With r2SCANh, we obtain for La4Y2O9 (space group C2/m, No. 12) a formation energy of -3.8 eV/atom.